Computed values

r²SCAN+U run on barium monoferrite (P63) finished: shear modulus = 29 GPa, Young's modulus (Y) = 78 GPa
HSE06 hybrid DFT run on Al3 Te5 Tl1 (P21) finished: computed minimum direct energy gap = 1.79 eV
r²SCAN+U run on O7 Ra2 U2 (Fd-3m) finished: shear modulus = 55 GPa, Young's modulus (Y) = 143 GPa
r2SCAN meta-GGA run on Ag2 Be1 O4 Si1 (I-4) finished: bulk modulus B = 141 GPa